Simulation summary

Crystal	Symmetry	System	Method	Remark	Result
amorphous In-Ga-Zn oxide (In:Ga:Zn = 10:1:1)	-	O atom (bonded to 2 In, 1 Ga and 1 Zn; 3.07 Å from the defect) at an O vacancy holding one H (charge +1; as H on metal; the missing O was bonded to 2 Ga and 1 Zn; nearest metals Ga at 1.8 Å, Zn at 1.9 Å, Ga at 2.8 Å, Ga at 3.2 Å and In at 3.5 Å)	LAK on r2SCAN geometries	such values missed their lab check; a learned potential made the glass	C_Q (e²qQ/h) of ¹⁷O 3.94 MHz
missing O atom near the interface of amorphous La₂O₃ with amorphous SiO₂	-	1.6 Å into the amorphous SiO2 from interface 1, at a site bonded to 2 Si	HISS	one site in one model; shallow levels aren't counted; the defect moves or rebonds away from this site	stable defect charge at EF − EV = 0, with EV that of a-La₂O₃ 2 e; defect charge state with the Fermi level at the conduction band edge of amorphous La₂O₃ 0.00 e
aqueous equilibrium [Hg(C2O4)(H2O)3] + C2O4²⁻ ⇌ [Hg(C2O4)2(H2O)2]²⁻ + H2O	-	ligand, in any protonation state: oxalate	ωB97M-V/SMD//B3LYP-D4 with no outer waters	this method missed its lab check; the method's mean absolute error on like measurements is 9.3 log units	log K for binding at 25 °C 8.5; standard free energy of reaction (ΔG°_r, 25 °C) -48.5 kJ/mol
tetragonal strontium titanium oxide	I4/mcm, tetragonal	substitutional platinum on the titanium site (Pt_Ti), charge +1, spin 1/2, about C1 symmetry, nucleus: O with 2 Ti at 1.88 to 2.04 Å and 2 Sr at 2.66 to 2.68 Å, 4.24 Å from the atom with the most spin	DFT-HSE06	some of the distortion may be the host's own	¹⁷O hyperfine coupling (Axx + Ayy + Azz)/3 -2.08 MHz; uniaxial hyperfine constant b of the oxygen-17 nucleus (A∥ = a + 2b) -2.97 MHz; CQ(¹⁷O) -1.11 MHz; EFG asymmetry (Vxx − Vyy)/Vzz 0.21; integrated spin magnetization in the atom's Voronoi volume 0.017 electrons; p-projected spin magnetization within the atom's PAW sphere 0.015 electrons
rearranged hydroxylated hexagonal La₂O₃(0001) surface with OH groups, after substitution of Cl for 2.5 OH per nm²	-	reaction OH(surface) + 1/2 Cl2(g) → Cl(surface) + 1/2 O2(g) + 1/2 H2(g), 1.20 nm² cell	rev-vdW-DF2//r2SCAN+rVV10	not checked against measurements; a rebuilt layer, which a real surface needn't reach	mean ΔE_rxn from zero up to this coverage 0.48 eV
one Si atom on free-standing graphene with a divacancy rebuilt as three pentagons and three heptagons	-	-	transition-state theory on r2SCAN+rVV10	not checked against measurements; bonds of the sheet break open; rough, by a factor of ten or more; no tunnelling	log10 k (k in s⁻¹) for crossing the sheet's penetration barrier at 25 °C, starting from the landing site -41.0; log10 of the frequency factor in s⁻¹ for through-sheet crossing from the as-landed state at 25 °C 12.4; log10 k (k in s⁻¹) for crossing the sheet's penetration barrier at 400 °C, starting from the landing site -11.2; log10 of the frequency factor in s⁻¹ for through-sheet crossing from the as-landed state at 400 °C 12.4
zinc-blende InP	F-43m	interstitial O, charge 0, C1 but nearly Cs symmetry, local vibrational mode: the 5th highest of 5 found about its light atoms, in a phonon gap	DFT-r2SCAN	its lab check passed, but had no case like this; the defect has a further local mode, which wasn't calculated	harmonic ¹⁶O → ¹⁸O isotope shift for the defect O atom -4.8 cm-1
amorphous GaZnO_x (Ga/Zn = 5/1)	-	O atom (bonded to 2 Ga and 1 Zn; 3.01 Å from the defect) at an O vacancy with one H 2.2 Å away (charge -1; as H on metal; the missing O was bonded to 2 Ga and 1 Zn; the metals nearest to the vacant site are Ga at 1.6 Å, Ga at 1.7 Å, Zn at 2.4 Å, Ga at 3.0 Å and Ga at 3.1 Å)	DFT-r2SCAN	such values missed their lab check; a learned potential made the glass; metals trap two of the electrons	C_Q (e²qQ/h) of ¹⁷O 5.20 MHz; electric-field-gradient (EFG) asymmetry η 0.18
InGaZnO₄ (amorphous, low density, 4.75 g/cm³)	-	O atom (bonded to 2 In and 2 Zn; 3.66 Å from the defect) at an O vacancy with one H 3.0 Å away (charge -1; as H on metal; the missing O was bonded to 2 In and 1 Zn; the metals nearest to the vacant site are In at 1.4 Å, In at 2.4 Å, Zn at 2.6 Å, Ga at 3.1 Å and In at 3.7 Å)	DFT-r2SCAN	not checked against measurements; a learned potential made the glass; metals trap two of the electrons, and in HSE06 such forms are almost never as stable as charge +1; without the cell's charged background, about 0.2 eV higher per unit of positive charge; with the core hole its sign may differ	O 1s binding energy shift without final-state effects, relative to the O average in the defect-free film 0.30 eV; initial-state ΔBE(O 1s) vs. the same atom without the defect -0.21 eV
rutile germanium oxide	-	substitutional rhodium on the germanium site (Rh_Ge), net spin 1 μB at charge 0 and 0 μB at charge -1	DFT-r2SCAN	such energies were too low in their lab check	vertical emission energy for radiative electron capture at charge state 0 0.46 eV; vertical excitation energy from the defect level to the CBM, initial charge state -1 1.80 eV; vertical emission energy for radiative capture of a hole by the defect in charge state -1 0.71 eV; vertical excitation energy from the VBM to the defect level, initial charge state 0 2.05 eV
gas-phase reaction of IrCl(CO)₃ with (CH₃)₃CNH₂ to form Ir((CH₃)₃CNH)(CO)₃ by proton transfer and HCl elimination	-	-	collision-limit rate theory on PW6B95-D3(BJ)//ωB97X-D3(BJ)	the same calculation in ωB97M-V missed its lab check on rates; no saddle was found, and the real rate may be far lower	log10 of an upper bound on the high-pressure-limit rate coefficient in cm³ molecule⁻¹ s⁻¹ at 100 °C -24.4; log10 of an upper bound on the high-pressure-limit rate coefficient in cm³ molecule⁻¹ s⁻¹ at 200 °C -21.6; log10 of an upper bound on the high-pressure-limit rate coefficient in cm³ molecule⁻¹ s⁻¹ at 300 °C -19.8; log10 of an upper bound on the high-pressure-limit rate coefficient in cm³ molecule⁻¹ s⁻¹ at 400 °C -18.4
a Si dangling bond (backed by three Si) near the interface of HfSiO4 on Si(001)	-	0.6 Å into the Si from interface 1, the upper (001) face of Si against HfSiO4, total charge 0, reaction: Si• + H2S → Si-SH + H	DFT-HSE06	one path at one site in one model; the released atom ends up bonded, not free; an end point may not be fully relaxed; not checked against measurements	final-state energy relative to the isolated neutral dangling bond and gas-phase H₂S 0.93 eV
ferroelectric orthorhombic hafnium dioxide	-	silicon–oxygen defect pair (Si_Hf–Oᵢ), charge +2, at a 3-fold site of O, C1 symmetry	HSE06 at r2SCAN's lattice	-	interatomic distance d_Si–O from the defect Si, averaged over 3 adjacent O atoms 1.670 Å; 2nd shortest O-O bond at the defect site 1.444 Å; d_min(O–O) at the defect 1.429 Å
reaction Ti(N(CH3)2)3Cp(NH)* → Ti(HN(CH3)2)(N(CH3)2)2CpN* on N/Ti-terminated TiN(100)	-	-	harmonic transition-state theory on optB88-vdW//rev-vdW-DF2	the same calculation in rev-vdW-DF2 missed its lab check on barriers; only an estimate, as no saddle converged; further bonds break past the saddle	log₁₀ of the forward rate constant kf (s⁻¹) at 200 °C 3.1; log₁₀ of the forward rate constant kf (s⁻¹) at 300 °C 5.0; log₁₀ of the forward rate constant kf (s⁻¹) at 400 °C 6.3; log10(k_−1/s⁻¹), reverse step, T = 300 °C 3.2
CF₂ adsorbed on hydroxylated monoclinic ZrO₂(001) with 7.5 × 10¹⁴ bridging OH per cm²	-	coverage 0.93 per nm², intact	r2SCAN+rVV10	at best metastable, as a reacted form is lower in r2SCAN+rVV10	adsorption-induced deformation energy of the surface 1.04 eV; adsorbate distortion energy 0.28 eV; E_int between the deformed adsorbate and surface -2.85 eV; dispersion component of the adsorption energy from the nonlocal correlation functional -0.21 eV; change in vibrational zero-point energy (ZPE) due to adsorption 0.10 eV; highest harmonic wavenumber of the adsorbate 1069 cm-1
thermal ALD of copper on the (111) surface of Cu from [Cu(N,N'-dimethylacetamidinate)]2 and then Si₂H₆	-	doses: 10 Pa for 2 s then 100 Pa for 10 s, with 5 s purges, Me-amd: N,N'-dimethylacetamidinate	a mean-field microkinetic model on optB88-vdW//rev-vdW-DF2 (worse than guessing on published processes)	this model missed its lab check; the precursor already loosens a ligand as it lands; the model has no sink for the precursor's carbon, so any that stays limits growth; unlimited, CVD-like growth from an endless supply of gas, with solid Si3N4 favoured	net Cu GPC at 300 °C 5600 atoms/nm²; net Cu GPC at 400 °C 160000 atoms/nm²
the reactant complex of the gas-phase ligand exchange Mo(N(CH3)2)4 + Al(CH3)3 → Mo(N(CH3)2)3(CH3) + Al(N(CH3)2)(CH3)2	-	singlet	ωB97X-V	spin-contaminated	r_Al–N (bond formed during the reaction) 1.99 Å; Al-N Mayer bond order (bond formed by the reaction) 0.47
Si on Ta's site in amorphous Ir45Ta55	-	mean over sites	DFT-r2SCAN	this method missed its lab check; a learned potential made the glass; only 2 sites gave a value; sites were chosen for an easy hop of the host's atom	Ea(vacancy hop) − Ea(Ta self-hop), from barrier difference minus vacancy binding 0.77 eV
F-terminated bixbyite In₂O₃(111) (3.4 F nm⁻²)	-	reaction In(NH2)* + 2 F* → In vacancy + InF2(NH2)(g) at a top In atom (originally bonded to 3 O and 3 F), 1.78 nm² cell	ωB97M-V//r2SCAN+rVV10	not checked against measurements	etch product desorption energy 6.42 eV
an α-In2Se3-type monolayer of In2Se2Te (Se-In-Se-In-Te from the bottom)	-	the polar form is the one with its fourfold metal below, in the reversed form with its fourfold metal above, on the polar form's lattice	PBEsol with spin-orbit coupling	not checked against measurements	zone-center VBM energy with the top-side vacuum level set to zero -4.859 eV; conduction band edge at Γ with respect to the vacuum level above the slab -3.662 eV
Ir(111) with 0.25 ML of O in fcc hollows, (2×2)	-	band of the skeletal bend at C bonded to three C and Ru (mixed with the Ru-C stretch of CH bonded to two C and Ru; the 4th highest in wavenumber of 4 such; one mode per cell) at the reacting site after the step Ru(EtCp)2 → C14H17Ru* + H* (Ru(EtCp)2 dissociates at a C-H bond of an ethyl's CH3), 1.0 nm² cell	r2SCAN+rVV10	such values missed their lab check in r2SCAN+rVV10; the product may have lower forms	ν̃_harm 329 cm-1; ν̃_harm with H replaced by ²H 289 cm-1
a Si dangling bond (backed by three C) near the interface of SiO2 on 4H-SiC(1-100)	-	0.2 Å into the 4H-SiC from interface 1, total charge 0, reaction: Si• + H2O → Si-OH + H	HSE06 + transition-state theory with a kT/h prefactor	one path at one site in one model; not checked against measurements	common logarithm of the forward rate coefficient in s⁻¹, with zero-point correction, at 125 °C 0.0; common logarithm of the forward rate coefficient in s⁻¹, with zero-point correction, at 400 °C 5.5
Cl-terminated Si(100)-(2×1), one Cl per dimer atom	-	etch step (*Ge)SiCl3 + *Si-Cl → *Ge-*Si + SiCl4(g), where the two that stay were already bonded before the step (SiCl4 leaving, with a neighbour's Cl; once the site has reacted with 2 Cl2; Ge in place of two of the site's Si neighbours), 1.18 nm² cell	HSE06-D3(BJ)//r2SCAN+rVV10	not checked against measurements; includes the strain of a crowded layer; the atom is taken from another neighbour than the equation's	reaction energy to separated products at the most favorable site found -1.21 eV
reaction Si3H8* → SiH3SiH2* + SiH3* on Si-terminated CoSi2(111) precovered with 1.3 iPr-amd per nm²	-	1.49 nm² cell, iPr-amd: N,N'-diisopropylacetamidinate	harmonic transition-state theory on RPBE//rev-vdW-DF2	a lower path, on which other bonds change too, may exist; only an estimate, as no saddle converged; the reactant is unbound in this method, so this means little	log₁₀ of the forward rate constant kf (s⁻¹) at 200 °C -5.4; log₁₀ of the forward rate constant kf (s⁻¹) at 300 °C -2.5; log₁₀ of the forward rate constant kf (s⁻¹) at 400 °C -0.4